Calculated properties

Task: estimate the DFT-PBEsol result for the (110) face of MgVO₃ (space group Cmcm) (9.3 Å film).
Answer: net spin moment 0.20 Bohr magnetons per atom

Q: What does DFT-HSE06 give for the (100) surface of HfFeNiSi2 (space group I-4m2) (5.5 Å film)?
A: The net spin moment is 0.52 Bohr magnetons per atom.